Computed values

AgIn₂Mg₆ (space group C2/m) was studied in r²SCAN, where its intensity reflection coefficient at 450 nm equals 85 %, its intensity reflection coefficient at 550 nm equals 86 %, its intensity reflection coefficient at 633 nm equals 85 % and its intensity reflection coefficient at 650 nm equals 85 %.
BiFrZn (space group P-6m2) was studied in r2SCAN+rVV10, where its intensity reflection coefficient at 450 nm equals 42 %, its intensity reflection coefficient at 550 nm equals 37 %, its intensity reflection coefficient at 633 nm equals 38 % and its intensity reflection coefficient at 650 nm equals 37 %.
Within r²SCAN, AuCLa₂Ru (space group P4/mmm) is found to have an intensity reflection coefficient at 450 nm of 45 %, an intensity reflection coefficient at 550 nm of 56 %, an intensity reflection coefficient at 633 nm of 57 % and an intensity reflection coefficient at 650 nm of 57 %.
Al₂ScZr (space group Pmma) was studied in r²SCAN, where its intensity reflection coefficient at 450 nm equals 50 %, its intensity reflection coefficient at 550 nm equals 53 %, its intensity reflection coefficient at 633 nm equals 55 % and its intensity reflection coefficient at 650 nm equals 55 %.